Calculated properties

According to PBE0-1/3, In3AlGaP5 (Pm) (remark: doubtful: it includes the strain energy of another functional's geometry) has an energy of mixing from In3Al2P5 and In3Ga2P5 in the R3m structure of 0.292 meV/atom.